Within r²SCAN+rVV10, CdP4 (P41212) is found to have a formation energy of -0.13 eV per atom.
Within r²SCANh, cubic Au<sub>3</sub>NaO<sub>4</sub> (Pm-3n, No. 223) is found to have a formation energy of -0.39 eV per atom.
orthorhombic Pb<sub>2</sub>SrBaO<sub>6</sub> (Pmn2<sub>1</sub>, No. 31) was studied in r2SCAN meta-GGA, where its formation energy equals -1.92 eV per atom.
RbCOF3 (P21/c) was studied in HSE06+D3, where its formation energy equals -2.13 eV per atom.
Within r²SCAN+rVV10, tetragonal MgCa<sub>3</sub>Se<sub>4</sub> (P4/mmm, No. 123) is found to have a formation energy of -2.08 eV per atom.
Within r2SCAN meta-GGA, Zr3ZnC (Cmcm) is found to have a formation energy of -0.59 eV per atom.
Within r2SCAN meta-GGA, hexagonal In<sub>3</sub>Ir<sub>2</sub>Ti<sub>3</sub> (P-62m, No. 189) is found to have a formation energy of -0.62 eV per atom.
Within r²SCAN+rVV10, monoclinic InCuCaTe<sub>3</sub> (Cm, No. 8) is found to have a formation energy of -0.70 eV per atom.
orthorhombic InRuLa<sub>3</sub> (Cmcm, No. 63) was studied in r2SCAN meta-GGA, where its formation energy equals -0.42 eV per atom.
monoclinic Mn<sub>2</sub>Th<sub>2</sub>C<sub>3</sub> (C2/m, No. 12) was studied in r2SCAN meta-GGA, where its formation energy equals -0.27 eV per atom.
Within r2SCAN meta-GGA, monoclinic LaKSiSe<sub>4</sub> (P2<sub>1</sub>, No. 4) is found to have a formation energy of -1.51 eV per atom.
Within r2SCAN meta-GGA, orthorhombic Pd<sub>2</sub>Ta (Immm, No. 71) is found to have a formation energy of -0.46 eV per atom.
monoclinic Mg<sub>3</sub>Na<sub>2</sub>F<sub>8</sub> (C2/m, No. 12) was studied in r²SCAN+rVV10, where its formation energy equals -3.57 eV per atom.
triclinic TiLi<sub>2</sub>Cs<sub>2</sub>O<sub>4</sub> (P-1, No. 2) was studied in r2SCAN meta-GGA, where its formation energy equals -2.43 eV per atom.
corundum-type dithallium trioxide was studied in HSE06 hybrid DFT, where its formation energy equals -0.56 eV per atom. As measured, Tl2O3 (Ia-3) has a formation enthalpy of -390.6 kJ/mol, or -0.8097 eV/atom (298 K).
aluminium arsenide was studied in r²SCAN+rVV10, where its formation energy equals -0.61 eV per atom. Measurements on AlAs (F-43m) find a formation enthalpy of -116.3 kJ/mol, or -0.6027 eV/atom (zincblende, 300 K).
Within r²SCAN+rVV10, monoclinic HfHg<sub>3</sub>Te<sub>2</sub>Cl<sub>6</sub> (P2<sub>1</sub>/c, No. 14) is found to have a formation energy of -1.27 eV per atom.
Within r2SCAN meta-GGA, tetragonal CdMn<sub>2</sub>Ti<sub>3</sub> (P4/mmm, No. 123) is found to have a formation energy of -0.09 eV per atom.
Within r²SCAN+rVV10, tetragonal AlAgSiTe<sub>4</sub> (I-4, No. 82) is found to have a formation energy of -0.27 eV per atom.
Within r2SCAN meta-GGA, tetragonal Al<sub>3</sub>Os (P4<sub>2</sub>/mnm, No. 136) is found to have a formation energy of -0.46 eV per atom.
Within r2SCAN meta-GGA, hexagonal ZrYB<sub>4</sub> (P6/mmm, No. 191) is found to have a formation energy of -0.86 eV per atom.
orthorhombic GaCo<sub>2</sub>Zr<sub>2</sub> (Immm, No. 71) was studied in r2SCAN meta-GGA, where its formation energy equals -0.39 eV per atom.
CaF2 (Fm-3m) was studied in r²SCAN+rVV10, where its formation energy equals -4.29 eV per atom. In experiments on it, the formation enthalpy is -1226 kJ/mol (298.15 K).
hexagonal PdHf<sub>4</sub>C<sub>3</sub> (P6<sub>3</sub>/mmc, No. 194) was studied in r²SCAN+rVV10, where its formation energy equals -0.98 eV per atom.